At the RPBE//r2SCAN+rVV10 level, the reaction AlCl3(PMe3)* + 3 H* (on O) → Al vacancy holding 3 H + AlCl3(PMe3)(g) at a top Al atom (originally bonded to 3 O) on Al₂O₃(0001) (α phase, bare surface) (1.37 nm² surface cell) (remark: not checked against measurements; a state may be metastable) shows an energy cost of releasing the etch product from the surface into the gas phase of 1.05 eV. At the HSE06 (partly with r2SCAN force constants) + T-matrix and Boltzmann transport level, W on Al's site in zinc-blende AlP (space group F-43m) (charge +1, 2 unpaired electrons, no free-carrier scattering, 1e20 defects/cm³) (remark: the same calculation in r2SCAN missed its lab check on dopants that give free carriers; the defect's scattering is probably a little low; leaves out scattering by the defect's spin or reorientation) shows a 300 K lattice thermal conductivity with phonon MFPs boundary-limited to 20 nm of 10.3 W/(m K), a 300 K lattice thermal conductivity with phonon MFPs boundary-limited to 100 nm of 18.9 W/(m K) and a 300 K lattice thermal conductivity with phonon MFPs boundary-limited to 1000 nm of 26.8 W/(m K).